DFT results

[PET-OMat-S (machine-learned potential)] Pd5InAs (#123), neutral Pd antisite on the As site, 28-atom simulation cell, with respect to the elemental phases: energy of formation = 2.81 eV
[DFT (PBE)] Ga2Sc3InN6 (#8) (remark: doubtful): electron band mass = 0.39 m_e